Calculations on substitutional hydrogen on the oxygen site in alpha-Al₂O₃ in R3̄c, #167 (charge -2, 1 unpaired electron, H relaxed off the site, like an interstitial beside a vacancy) with PBEsol yield a closest H···Al contact distance among Al atoms adjacent to H or to its site before relaxation of 1.64 Å, a stretching constant k(H–Al) for the nearest Al among atoms neighboring H or its starting site of 7.7 eV/Å², a H–Al distance for the 2nd nearest Al atom among the neighbors of H and of its initial site of 1.74 Å, a H–Al stretching force constant for the 2nd nearest Al atom among the neighbors of H and of its initial site of 3.6 eV/Å², a closest H···O contact distance among O atoms adjacent to H or to its site before relaxation of 2.09 Å and a stretching constant k(H–O) for the nearest O among atoms neighboring H or its starting site of 3.8 eV/Å².